r2SCAN meta-GGA predicts that iron on the tungsten site (Fe_W) in strontium tungsten oxide (SrWO4) (C2/c) (1-in-4 replacement) has a lattice constant a of 7.607 Å, a lattice constant b of 12.03 Å, a lattice constant c of 5.381 Å, a mean distance from the doped site to its 4 nearest neighbours of 1.646 Å and a change in volume per atom of -1.134 %.
r2SCAN meta-GGA gives ordered Rb0.5Li0.5Cl (Cmcm) a lattice constant a of 4.126 Å, a lattice constant b of 14.45 Å and a lattice constant c of 7.188 Å.